{"compound": "trigonal Pb3P2As4Cl4", "space_group": "P3m1", "system": "under 6 GPa", "method": "rev-vdW-DF2", "remark": "doubtful", "density of states within about 0.4 eV of the Fermi level [states/eV per atom]": 0.214}